Simulation summary

1. Ag8Ge (No. 139): optB88-vdW formation energy per atom 0.1 eV per atom
2. CaAgPb2 (No. 129): GGA-PBEsol formation energy per atom -0.3 eV per atom
3. BaSi4O9 (No. 5): SCAN+rVV10 formation energy per atom -3.2 eV per atom
4. CdAlPS (R3m): r²SCAN formation energy per atom -0.8 eV per atom
5. Cu2HgSiS2Te2 (No. 42): SG4 formation energy per atom -0.2 eV per atom
6. MgCu3 (Pmmn): r²SCAN formation energy per atom 0.0 eV per atom
7. Ti2NiAl3 (No. 65): RPA@r²SCAN formation energy per atom -0.4 eV per atom
8. MnCoSn (No. 107): GGA-PBEsol formation energy per atom 0.1 eV per atom
9. TbV4Ge2 (P42/mnm): GGA-PBE formation energy per atom -0.3 eV per atom
10. Pt2Ag3 (No. 139): GGA-PBEsol formation energy per atom 0.0 eV per atom
11. Al2NO (R-3m): BEEF-vdW (remark: doubtful: it includes the strain energy of another functional's geometry) formation energy per atom -1.1 eV per atom
12. BeAu2SiTeSe3 (P1): GGA-PBEsol formation energy per atom -0.2 eV per atom
13. Ba2Pt4GeSb3 (No. 115): MACE-MPA-0 (machine-learned potential) formation energy per atom -0.8 eV per atom
14. Ba2ZrPdO6 (No. 225): OFR2 formation energy per atom -2.5 eV per atom
15. Ta3W5 (No. 155): r²SCAN formation energy per atom 0.0 eV per atom
16. Ta2VSiC4 (No. 156): GGA-PBEsol formation energy per atom 0.1 eV per atom